r2SCAN+rVV10//rev-vdW-DF2 run on CH3OH(a) → CH3O(a) + H(a) on the Mo(110) surface with a preadsorbed fluorine density of 10.7 atoms/nm², slab area 1.12 × 10⁻¹⁴ cm² per cell (remark: the same calculation in rev-vdW-DF2 missed its lab check on clean surfaces' barriers; the layer has a lower arrangement that the search missed; the barrier may be too high, as the path starts above the reactants' lowest state; counts from the reactant's rearranged layer; the top may be too high, as its layer is in a higher form than the reactant's) finished: reverse activation energy relative to the separately adsorbed products = 1.81 eV, difference in gas-referenced transition-state energy between the covered and clean surfaces (covered − clean) = 0.09 eV
RPBE//rev-vdW-DF2 run on the reaction N2H4* → 2 NH2* on Ru(0001) precovered with 5.9 NH per nm², 1.02 nm² cell (remark: the layer rearranges into a lower form than its reference) finished: reverse activation energy relative to the separately adsorbed products = 1.97 eV
rev-vdW-DF2 run on the reaction Si2H6* + Cl* → SiH3SiH2* + HCl* on Rh(111) precovered with 4.0 Cl per nm², 1.01 nm² cell (remark: this method missed its lab check on clean surfaces' barriers; an adsorbed state may be short-lived; a bond is so stretched that an adsorbate may be little more than its pieces; the path may rise further; only an estimate, as no saddle converged; further bonds break past the saddle; the top lies below the separated reactants or products) finished: reverse activation energy relative to the separately adsorbed products = 2.19 eV